First-principles data

In2AlP2As [P3m1] by PET-OMAD-S (machine-learned potential) => incompressibility 65 GPa
ordered Al0.75In0.25P [P-43m] by r2SCAN => incompressibility 85 GPa